PBE+D3(BJ) predicts that MgGeP2(010) surface in Pna21 (4.1-Å-thick slab) has an electron affinity of 3.97 eV.
PBE0@PBE predicts that the (11-20) facet of cadmium zinc selenide CdZnSe2 in P3m1 (8.4-Å-thick slab) has an electron affinity of 3.62 eV.